When gaseous BHF (name: fluorohydridoboron) is calculated with r²SCAN-D4//ωB97X-D3(BJ) (remark: not checked against measurements), the vertical ionization energy is 9.40 eV, the vertical electron affinity is -0.17 eV, the adiabatic electron affinity is 0.12 eV and the anion vertical detachment energy is 0.41 eV.

When the 36 In atoms in amorphous In-Ga oxide (In:Ga = 1:1) (defect-free, quenched sample 4) is calculated with DFT-r2SCAN (remark: not checked against measurements; a learned potential made the glass), the mean initial-state In 1s binding-energy shift (of the 16 bonded to 5 O, relative to the mean of all) is 0.03 eV, the mean initial-state In 1s binding-energy shift (of the 15 bonded to 6 O, relative to the mean of all) is -0.05 eV and the mean initial-state In 1s binding-energy shift (of the 3 bonded to 7 O, relative to the mean of all) is 0.24 eV.